Calculations on an O vacancy with Mg in place of Hf beside it near the interface of amorphous HfO2 on amorphous SiO2 (depth in a-HfO$_{2}$ = 1.2 Å, relative to interface 1) with HSE06 (remark: one site in one model; a nearby site is lower; a lower state of another sort isn't counted; a lower structure may be missing; a hybrid's energy for a metal is a doubtful reference; not checked against measurements) yield a passivation reaction energy (negative if exothermic) exchanging atoms with hcp Mg and hcp Hf (Fermi level at mid-gap of amorphous HfO2) of 1.90 eV.